Computed values

Y3Pd3Al8 in C2/m was studied in r²SCAN, where its Im ε_inter at ħω = 3 eV equals 14 and its Im ε_inter at ħω = 5 eV equals 7.7.
Sc4Cu2AuZn in R-3m was studied in r²SCAN, where its Im ε_inter at ħω = 3 eV equals 8.8 and its Im ε_inter at ħω = 5 eV equals 8.8.
BaMn2C2 in I4/mmm was studied in r²SCAN, where its Im ε_inter at ħω = 3 eV equals 6.9 and its Im ε_inter at ħω = 5 eV equals 8.5.
Within r²SCAN, ScMg2Hf in P4mm is found to have an Im ε_inter at ħω = 0.5 eV of 31, an Im ε_inter at ħω = 0.75 eV of 52, an Im ε_inter at ħω = 1 eV of 35, an Im ε_inter at ħω = 1.25 eV of 45, an Im ε_inter at ħω = 1.5 eV of 35 and an Im ε_inter at ħω = 2 eV of 25.